compound	symmetry	system	method	result	measured
Pt3HfS8	P-3m1	-	MVS	me* 0.63 m_0	-
C15 ZrCo2	Fd-3m	+0.8% uniaxial strain along [001]	GGA-PBEsol	ρ0 × λ (∥ c) 8.241 10⁻¹⁶ Ω m²; energy difference ΔE with respect to the unstrained lattice 0.587 meV per atom; uniaxial tensile stress (negative in compression) 1.731 GPa	-
zinc-blende MgSe	F-43m	-2.25% biaxial strain in the (110) plane	r²SCAN	calculated density 3.355 g/cm^3; nearest-neighbor distance averaged over all atoms 2.545 angstrom; shortest Se–neighbor distance in the first coordination shell 2.545 angstrom; maximum first-shell bond length around selenium 2.560 angstrom; (110) out-of-plane strain 2.156 %	unstrained MgSe (phase not stated): density 4.21 g/cm³
La2GeSi	Pmc2_1	-	r²SCAN+SOC	density of states within about 0.2 eV of the Fermi energy 0.797 states/eV per atom	-
Li2NaS9	Imm2	-	HSEsol	density of states within about 0.4 eV of the Fermi energy 0.131 states/eV per atom	-
ZnPdPtSr	R3m	-	GGA-PBEsol	density of states within about 0.2 eV of the Fermi energy 0.319 states/eV per atom; average band velocity magnitude at EF 6.833 10⁵ m/s	-
AuTa	P4/nmm	-2.4% uniaxial strain along [100]	r²SCAN	density of states within about 0.2 eV of the Fermi energy 0.743 states/eV per atom; average band velocity magnitude at EF 5.205 10⁵ m/s; uniaxial tensile stress (negative in compression) -5.204 GPa	-
Bi2Sb4O8Te	P-1	-	r²SCAN+D4	mean atomic volume 20.2 Å^3/atom	-
Ti3Pt3Ge2Si	I-4m2	-	HSE	calculated energy gap 1.65 eV	-
MgCN2	R-3m	-	PET-OMat-S (machine-learned potential)	mean atomic volume 11.2 Å^3/atom	-
Nb5Mo3	P4/mmm	-	r²SCAN	formation energy per atom -0.12 eV per atom	-
CdHg3Te2Se2	C2	-	r²SCAN	ω_max(Γ) of the simulation cell 176.1 cm^-1; formation energy referenced to the I-42m phases of CdHg3Se4 and CdHg3Te4 5.884 meV per atom	-
SrMg5As4	P-3m1	-	HSE	calculated Eg (direct) 1.921 eV	-
MoTiV2Si4	Pm	-	GGA-PBEsol	density of states within about 0.2 eV of the Fermi energy 0.864 states/eV per atom; Voigt–Reuss–Hill shear modulus 80.86 GPa; modulus of elasticity (Hill average) 212.1 GPa; Hill-averaged Poisson ratio 0.311; isotropic aggregate VP 7.335 km/s; polycrystalline transverse sound velocity 3.838 km/s	-
AlB4N5	I-4m2	-0.75% biaxial strain in the (001) plane	GFN1-xTB (tight binding)	calculated energy gap 2.06 eV	-
Sr4Cd	Pm-3m	-	HSE	formation energy per atom 0.00 eV per atom	-